When Te on O's site in monoclinic ZrO2 [P21/c] (on the O site with 4 Zr neighbours at a mean 2.21 Å, net spin 0 μB at charge +4 and 1 μB at charge +3) is calculated with HSE06 (remark: it has rearranged away from the named sites; one charge is never the lowest (negative U); an unsure charge correction; such values missed their lab check), the lattice relaxation energy in charge state +4, starting from the relaxed structure of charge state +3 is 1.53 eV, the dimensionless Huang–Rhys coupling constant S for the defect relaxing in charge state +4 from its charge +3 geometry is 42, the accepting-mode phonon energy ħΩ for charge state +4, along the +4/+3 configuration coordinate is 32 meV, the lattice relaxation energy in charge state +3, starting from the relaxed structure of charge state +4 is 1.31 eV, the dimensionless Huang–Rhys coupling constant S for the defect relaxing in charge state +3 from its charge +4 geometry is 43 and the accepting-mode phonon energy ħΩ for charge state +3, along the +4/+3 configuration coordinate is 26 meV.